Computed values

Crystal  Symmetry  Case  Method  Result
cuprite Cu2O  -  +1.5% uniaxial strain along [001]  PBEsol  energy relative to the unstrained cell 0.205 meV/atom; uniaxial stress, positive in tension 0.360 GPa
beta-cristobalite SiO2  I-42d, No. 122  -1% uniaxial strain along [001]  PET-OMAD-S+D3(BJ) (machine-learned potential)  energy relative to the unstrained cell 0.288 meV/atom; uniaxial stress, positive in tension -0.643 GPa
fluorite-type LuH2  Fm-3m  +2.25% biaxial strain in the (001) plane  PET-MAD-S 1.6 (machine-learned potential)  energy relative to the unstrained cell 6.927 meV/atom; mean in-plane stress, positive in tension 4.667 GPa
ordered Ga0.25Al0.75N  P-4m2, No. 115  +3% uniaxial strain along [001]  SCAN  energy relative to the unstrained cell 6.033 meV/atom; uniaxial stress, positive in tension 6.297 GPa
B3N2As  I-4m2, No. 119  -3% uniaxial strain along [100], other dimensions held  PET-MAD-S 1.6+D3(BJ) (machine-learned potential)  energy relative to the unstrained cell 10.51 meV/atom; uniaxial stress, positive in tension -14.14 GPa
HfSiC2  R3m  +2% uniaxial strain along [0001]  r²SCAN  energy relative to the unstrained cell 5.440 meV/atom; uniaxial stress, positive in tension 6.704 GPa
intermetallic LaIn3  Pm-3m, No. 221  +4.5% uniaxial strain along [110]  PET-OMAD-S (machine-learned potential)  energy relative to the unstrained cell 9.381 meV/atom; uniaxial stress, positive in tension 2.255 GPa
rock-salt YAs  Fm-3m, No. 225  -1.5% biaxial strain in the (001) plane  PBEsol  energy relative to the unstrained cell 7.648 meV/atom; mean in-plane stress, positive in tension -3.567 GPa